DFT results

Crystal & Case & Theory & Remark & ³¹P isotropic hyperfine interaction a$_{iso}$ [MHz] & Axial hyperfine parameter b of phosphorus-31 (with A∥ = a + 2b) [MHz] \\
\hline
zinc-blende GaP & Nb at the Ga position ($\mathrm{Nb_{Ga}}$), charge +1, spin 1/2, about D2d symmetry, nucleus: P with 4 Ga at 2.35 to 2.36 Å, 4.55 Å from the atom with the most spin, mean of 4 alike & r²SCAN on HSE06 geometries & the isotropic part lacks core polarization & -1.57 & 1.18 \\